Calculated properties

| Crystal | System | Method | Shortest nonbonded distance from adsorbate N to surface Ge [Å] |
|---|---|---|---|
| pyridine adsorbed on Ge(110), with one H on each top Ge atom | adsorbed as the whole molecule, 0.74 per square nanometre | r2SCAN+rVV10 | 3.54 |